Calculated properties

compound; symmetry; system; functional; remark; surface formation energy [J/m2]
Zn2CoMn; I4/mmm; (100) surface, 3.6-Å-thick slab; DFT-PBEsol; -; 1.72
InNiPdY; F-43m; (110) surface, 4.6-Å-thick slab; HSEsol+SOC; doubtful: it includes the strain energy of another functional's geometry; 1.08
Ga2RhMg3; Immm; (001) surface, 7.7-Å-thick slab; PET-MAD-S 1.6 (machine-learned potential); -; 0.75
YPt2In; P21/m; (010) surface, 4.4 Å film; PET-MAD-S 1.6 (machine-learned potential); -; 1.13